DFT results

With DFT-HSE06, we obtain for inverse perovskite lithium barium hydride an electronic permittivity of 4.46, a refractive index of 2.11, a birefringence of 0.000, a reflectance below the gap of 0.128 and an electronic polarisability of 8.18 Å³ per formula unit.
Calculations on hexagonal lithium arsenide (space group P63/mmc) with DFT-HSE06 yield an electronic permittivity of 6.62, a refractive index of 2.57, a birefringence of 0.004, a reflectance below the gap of 0.194 and an electronic polarisability of 9.93 Å³ per formula unit. Measurements on it find a refractive index of 2.28 (at 589 nm).